According to r²SCAN+D3(BJ), orthorhombic germanium diselenide (GeSe₂) (Ibam) has a computed band gap of 1.19 eV. In the lab, GeSe2 (amorphous) shows an optical gap of 2.24 eV (298 K, approximate).
According to DFT-PBE, orthorhombic GaAlPBi (Pmm2) has a volume of 26.5 Å³ per atom.